Computed values

a-In-Zn-O (cation ratio In:Zn = 2:1), In atom (bonded to 5 O; 2.70 Å from the defect) at interstitial H (charge +1; as a hydroxyl; nearest metals In at 2.6 Å, In at 2.7 Å, In at 2.7 Å, Zn at 2.8 Å and In at 2.9 Å) by LAK on r2SCAN geometries (remark: such values missed their lab check, which had only other elements; a learned potential made the glass; includes a lasting rearrangement of the glass) → ¹¹⁵In NMR quadrupolar coupling parameter C_Q -174 MHz
a-In-Ga-O (cation ratio In:Ga = 1:1), In atom (bonded to 6 O; 3.52 Å from the defect) at an O vacancy (charge +2; the missing O was bonded to 1 In and 2 Ga; nearest metals Ga at 2.1 Å, In at 2.3 Å, Ga at 2.4 Å, Ga at 3.0 Å and In at 3.5 Å) by HSE06 on r2SCAN geometries (remark: such values missed their lab check, which had only other elements; a learned potential made the glass) → ¹¹⁵In NMR quadrupolar coupling parameter C_Q 114 MHz
a-In-Zn-O (cation ratio In:Zn = 1:1), In atom (bonded to 5 O; to 4 O without the defect; 2.55 Å from the defect) at interstitial H (charge +1; as a hydroxyl; nearest metals In at 2.6 Å, Zn at 2.6 Å, In at 2.6 Å, In at 2.7 Å and In at 3.2 Å) by LAK on r2SCAN geometries (remark: such values missed their lab check, which had only other elements; a learned potential made the glass) → ¹¹⁵In NMR quadrupolar coupling parameter C_Q 220 MHz
amorphous In-Ga oxide (In:Ga = 1:5), In atom (bonded to 5 O at 2.09 to 2.20 Å), defect-free, quenched sample 8 by HSE06 on r2SCAN geometries (remark: such values missed their lab check, which had only other elements; a learned potential made the glass; the sign means little, as η is near 1) → ¹¹⁵In NMR quadrupolar coupling parameter C_Q 257 MHz
amorphous In-Ga-Zn-O (In:Ga:Zn = 3:2:1), In atom (bonded to 6 O at 2.10 to 2.29 Å), defect-free, melt-quenched sample 7 by r²SCAN (remark: such values missed their lab check, which had only other elements; a learned potential made the glass) → ¹¹⁵In NMR quadrupolar coupling parameter C_Q -162 MHz, electric-field-gradient (EFG) asymmetry η 0.67
amorphous In-Ga-Zn-O (In:Ga:Zn = 10:1:1), In atom (neighbours O at 2.16, 2.19, 2.19 and 2.20 Å; H at 1.82 Å; nearest metal Ga at 3.37 Å; 1.82 Å from the defect) at interstitial H (charge -1; as H on metal; nearest metals In at 1.8 Å, Zn at 2.2 Å, In at 2.8 Å, In at 3.2 Å and In at 3.2 Å) by LAK on r2SCAN geometries (remark: such values missed their lab check, which had only other elements; a learned potential made the glass; usually not the lowest form at this charge; includes a lasting rearrangement of the glass; the sign means little, as η is near 1) → ¹¹⁵In NMR quadrupolar coupling parameter C_Q -264 MHz, electric-field-gradient (EFG) asymmetry η 0.88
amorphous In-Ga-Zn-O (In:Ga:Zn = 4:1:1), In atom (bonded to 6 O; 3.54 Å from the defect) at an O vacancy holding one H (charge +1; as H on metal; the missing O was bonded to 2 In and 1 Ga; nearest metals Ga at 1.7 Å, In at 2.4 Å, In at 2.6 Å, In at 3.3 Å and In at 3.6 Å) by r²SCAN (remark: such values missed their lab check, which had only other elements; a learned potential made the glass) → ¹¹⁵In NMR quadrupolar coupling parameter C_Q 88 MHz, electric-field-gradient (EFG) asymmetry η 0.17
a-In-Ga-O (cation ratio In:Ga = 2:1), In atom (bonded to 6 O; 3.82 Å from the defect) at interstitial H (charge -1; as a hydroxyl; nearest metals In at 2.6 Å, In at 2.6 Å, Ga at 2.8 Å, Ga at 2.9 Å and In at 2.9 Å) by LAK on r2SCAN geometries (remark: such values missed their lab check, which had only other elements; a learned potential made the glass; it may ionize in a larger cell; metals trap two of the electrons, and in HSE06 such forms are almost never as stable as charge +1; includes a lasting rearrangement of the glass) → ¹¹⁵In NMR quadrupolar coupling parameter C_Q 275 MHz
a-In-Ga-O (cation ratio In:Ga = 3:1), In atom (bonded to 5 O; to 6 O without the defect; 2.47 Å from the defect) at an O vacancy holding two H (charge +2; as one H on metal and a hydroxyl; the missing O was bonded to 4 In; nearest metals In at 2.2 Å, In at 2.2 Å, In at 2.2 Å, In at 2.7 Å and In at 3.8 Å) by HSE06 on r2SCAN geometries (remark: such values missed their lab check, which had only other elements; a learned potential made the glass) → ¹¹⁵In NMR quadrupolar coupling parameter C_Q -227 MHz
amorphous form of In₂O₃, In atom (bonded to 6 O at 2.09 to 2.51 Å), defect-free, melt-quenched sample 7 by HSE06 on r2SCAN geometries (remark: such values missed their lab check, which had only other elements; a learned potential made the glass) → ¹¹⁵In NMR quadrupolar coupling parameter C_Q 299 MHz
a-In-Zn-O (cation ratio In:Zn = 5:1), In atom (bonded to 6 O; 2.61 Å from the defect) (the higher in coupling of 2 such) at interstitial H (charge -1; as a hydroxyl; nearest metals Zn at 2.5 Å, In at 2.6 Å, In at 2.6 Å, In at 2.7 Å and In at 3.1 Å) by HSE06 on r2SCAN geometries (remark: such values missed their lab check, which had only other elements; a learned potential made the glass; it may ionize in a larger cell; metals trap two of the electrons, and in HSE06 such forms are almost never as stable as charge +1; includes a lasting rearrangement of the glass) → ¹¹⁵In NMR quadrupolar coupling parameter C_Q 156 MHz
a-In-Zn-O (cation ratio In:Zn = 1:2), In atom (bonded to 6 O; 2.85 Å from the defect) at interstitial H (charge -1; as a hydroxyl; nearest metals In at 2.5 Å, In at 2.6 Å, In at 2.8 Å, In at 2.9 Å and In at 3.3 Å) by r²SCAN (remark: such values missed their lab check, which had only other elements; a learned potential made the glass; metals trap two of the electrons, and in HSE06 such forms are almost never as stable as charge +1; includes a lasting rearrangement of the glass) → ¹¹⁵In NMR quadrupolar coupling parameter C_Q -148 MHz, electric-field-gradient (EFG) asymmetry η 0.76